Computed values

Within LDA+SOC, Ge3Si in P-4m2 (remark: doubtful: it includes the strain energy of another functional's geometry) is found to have a ΔH<sub>f</sub> of 0.01 eV/atom. Within PBEsol, ordered MnSe<sub>0.5</sub>Te<sub>0.5</sub> in P3m1 (remark: not the ground state) is found to have an elastic modulus C<sub>33</sub> of 67.73 GPa, an elastic modulus C<sub>44</sub> of 6.27 GPa, a highest spin moment of any atom of 4.611 μ_B, a Poisson's ratio (Voigt–Reuss–Hill average) of 0.427, a polycrystalline longitudinal elastic wave velocity v<sub>l</sub> of 3.554 km/s and an aggregate shear-wave velocity V<sub>S</sub> of 1.266 km/s.